Computed values

freestanding HfO2 membrane with (001) faces and 6 cation layers, derived from the polar oIII polymorph (Pca2_1), polar axis c, each side gains 2 HCl for every 26 Å² cell, face names follow the film's polarization when cut / PBEsol on r²SCAN+rVV10 geometries (remark: not checked against measurements; the film left that phase as it relaxed, and what it became depends on the search) / surface excess energy per unit area relative to the parent crystal and gaseous HCl at 0 K, averaged over both sides: -0.164 J m-2 / energy with respect to the bulk monoclinic (P21/c) phase and isolated HCl at 0 K: 15.4 meV per cation
freestanding Hf0.5Zr0.5O2 membrane with (100) faces and 4 cation layers, derived from the polar oIII polymorph (Pca2_1), alternating hafnium and zirconium planes, polar c axis, lattice relaxed in the film plane, areas taken as cut, both faces bare and named by the polarization as cut / HSE06 on r²SCAN+rVV10 geometries (remark: not checked against measurements; the film left that phase as it relaxed, and what it became depends on the search) / surface excess energy per unit area relative to the parent crystal, averaged over both sides: 0.818 J m-2 / E − E(bulk monoclinic P21/c): 392.1 meV per cation